Simulation summary

When Er2Zr2O7 (C2/m) is calculated with PBEsol, the mean distance from Er to its 6 nearest neighbours is 2.263 Å.